DFT results

With r2SCAN+SOC, we obtain for tetragonal TiNbRu in I4mm, tetragonal a formation energy per atom of -0.5 eV atom⁻¹.

With MACE-MPA-0 (machine-learned potential), we obtain for orthorhombic zinc gallate in Cmcm, orthorhombic a formation energy per atom of -1.8 eV atom⁻¹.